According to r²SCAN+U+rVV10, alpha-FeNaO2 has an incompressibility of 132 GPa. According to r2SCAN meta-GGA, orthorhombic BVW (space group Pnma) has an incompressibility of 307 GPa. At the r2SCAN meta-GGA level, cubic Be8CoPd7 (space group Pm-3m) shows an incompressibility of 187 GPa. At the r2SCAN meta-GGA level, orthorhombic MgO6Sc2Zr (space group Ibca) shows an incompressibility of 174 GPa. According to r²SCAN+rVV10, triclinic Br6CaCl6Cr3CsRb3 (space group P1) has an incompressibility of 24 GPa. At the r2SCAN meta-GGA level, hexagonal Mn11Mo2Ti6 (space group P-6m2) shows an incompressibility of 99 GPa. At the r2SCAN meta-GGA level, SrCaScRuO6 (space group P21) shows an incompressibility of 166 GPa. At the r2SCAN meta-GGA level, orthorhombic Ir2O6Os (space group Pnnm) shows an incompressibility of 301 GPa. According to r²SCAN+rVV10, orthorhombic B2C2Mg (space group Cmce) has an incompressibility of 167 GPa. According to DFT (PBEsol), tetragonal Mn4Os5Tc (space group P4/mmm) has an incompressibility of 298 GPa. According to r2SCAN meta-GGA, MnCoAl2 (space group R-3m) has an incompressibility of 108 GPa. At the r2SCAN meta-GGA level, orthorhombic Co3Fe3Rh2 (space group Amm2) shows an incompressibility of 203 GPa. According to DFT (PBEsol), trigonal Li5N2Ni (space group P-3m1) has an incompressibility of 58 GPa. According to r²SCAN+rVV10, trigonal MgMnTe2 (space group P3m1) has an incompressibility of 22 GPa. At the r²SCAN+rVV10 level, HgZn3Se3S (space group Cm) shows an incompressibility of 67 GPa. At the r²SCAN+D4 level, monoclinic S2Te (space group P2/c) shows an incompressibility of 14 GPa. According to r²SCAN+U, orthorhombic BCr3O6 (space group Pnma) has an incompressibility of 219 GPa. At the r2SCAN meta-GGA level, monoclinic FePd14Th5 (space group C2/m) shows an incompressibility of 140 GPa. According to r²SCAN+rVV10, trigonal SbSnTe (space group P-3m1) has an incompressibility of 28 GPa. At the r²SCAN+U level, TiV2O4 (space group P-3m1) shows an incompressibility of 119 GPa. According to r2SCAN meta-GGA, Ca2Lu3Co5C5 (space group P42) has an incompressibility of 116 GPa. At the r2SCAN meta-GGA level, Ti3N2 (space group R-3c) shows an incompressibility of 241 GPa. At the r2SCAN meta-GGA level, rhombohedral HfTa2W3 (space group R3m) shows an incompressibility of 233 GPa. At the r2SCAN meta-GGA level, Fe4Pt3Ga (space group I4/mmm) shows an incompressibility of 202 GPa.